Calculated properties

Q: What does r2SCAN give for dilute-limit As incorporation in beta1-trinickel silicide (remark: it replaces Si; with a chemical potential of -1.75 eV for the replaced atom)?
A: The heat of solution from its element is -0.55 eV.

Task: estimate the r2SCAN result for CuIrS₄Sn(101) surface in Imma, orthorhombic (outermost layer half a layer of Sn, subsurface Cu).
Answer: surface energy 0.5 J/m²

Task: estimate the r2SCAN result for lanthanum diffusing interstitially in boron nitride in P6₃/mmc, hexagonal (hexagonal, +3 charge state).
Answer: migration barrier (within the (0 0 1) plane) 0.13 eV

Task: estimate the HSE06 result for an aluminum monovacancy (VAl) in AlGa₂N₃ in Imm2, orthorhombic.
Answer: transition level above valence band (0/-1) 1.78 eV, transition level below conduction band (0/-1) 1.99 eV, transition level above valence band (-1/-2) 2.16 eV, transition level below conduction band (-1/-2) 1.60 eV, transition level above valence band (-2/-3) 2.77 eV and transition level below conduction band (-2/-3) 0.99 eV

Task: estimate the r2SCAN result for Bi₂GaO₅(201̄) surface in C2/c, monoclinic (outermost layer O, subsurface O and Bi).
Answer: surface energy 0.6 J/m²

Task: estimate the r2SCAN with HSE06 band edges result for Cu on In's site in CuAuIn2S4 in Fmm2 (remark: further charges may be stable).
Answer: transition level above valence band (-1/-2) 1.26 eV and transition level below conduction band (-1/-2) 0.49 eV

Task: estimate the r2SCAN result for CaO₁₀V₄ in Aem2, orthorhombic.
Answer: nearest neighbours (V–O) 1.58 Å and nearest neighbours (Ca–O) 2.34 Å

Q: What does r2SCAN give for O₈Ru₃Ti(110) surface in Immm, orthorhombic (outermost layer half a layer of Ti, subsurface O)?
A: The work function is 3.6 eV.

Q: What does r2SCAN+rVV10 give for CdNpO2(TeO3)2 in C2/m?
A: The sizes of spin moments (with spin-orbit coupling, Np) is 0.75 μB.

Task: estimate the r2SCAN on a learned potential's paths result for V_B migration in tantalum diboride in I4₁/amd, tetragonal (path: the easiest).
Answer: migration barrier 1.35 eV

Q: What does r2SCAN give for dilute-limit Mo incorporation in CuPSiZr in P4/nmm, tetragonal (remark: it replaces Zr)?
A: The heat of solution at saturation is 1.74 eV and the change of volume is -7.2 Å³ per solute atom.

Task: estimate the r2SCAN result for B₂Co₂Er(001) surface in I4/mmm, tetragonal (outermost layer Er, subsurface B).
Answer: work function 3.4 eV